Calculated properties

crystal; space group; system; functional; remark; theoretical ε(lowest unoccupied) − ε(highest occupied) [eV]
NiScLaS3; P2_1/m; -; HSE06; -; 0.000
SnZrS2Te2; -; Sb on the S site (next to 2 Sn and 1 Zr) in a sheet, site fraction 1/12; SOGGA; -; 0.000
NpB6; P4/mmm; -; HSE06; -; 0.000
Sn2PbS2Se; P2_1; neutral Sn monovacancy, 24-atom supercell; LDA; doubtful: the cell, or its vacuum, may be too small for this result; 0.000